DFT results

* CuPd4Y2As3 in P-4m2: DFT (r2SCAN) plasma frequency 3.71 eV, rms Fermi velocity 4.85 ×10⁵ m/s, resistivity times mean free path 18.7 ×10⁻¹⁶ Ω m², lowest plasma frequency 2.94 eV, highest plasma frequency 4.03 eV, resistivity times mean free path along best axis 15.7 ×10⁻¹⁶ Ω m²
* MnCu5Al6 in Immm: DFT (r2SCAN) net magnetic moment 0.18 μB/atom
* FeRuO4 in I41md: r²SCAN+U volume 10.5 Å³/atom
* CrAgTe2 in R3m: GW (G0W0 from HSE06) calculated least direct gap 1.43 eV, calculated band gap with spin-orbit coupling 0.46 eV, quasiparticle weight at valence top 0.78, quasiparticle weight at conduction bottom 0.72
* SnPtTe4 in P2/m: r²SCAN+rVV10 resistivity times mean free path along worst axis 56.3 ×10⁻¹⁶ Ω m²
* Mn2La2O3Se2 in I4/mmm: r²SCAN with spin–orbit coupling magnetic anisotropy constant 0.085 MJ/m³, magnetic anisotropy energy 0.043 meV per magnetic atom
* Ni6GeAs in P4/mmm: DFT (r2SCAN) field gradient Vzz (Ge) -0.03 ×10²¹ V/m², field gradient Vzz (As) 0.12 ×10²¹ V/m², field gradient's asymmetry (As) 0.00, quadrupole coupling size (As) 0.882 MHz, highest NQR line (As) 0.441 MHz
* AsN2Se2 in C2/m: r²SCAN+rVV10 mean Bader basin volume (As) 15.4 Å³, mean Bader basin volume (N) 18.4 Å³, mean Bader basin volume (Se) 29.7 Å³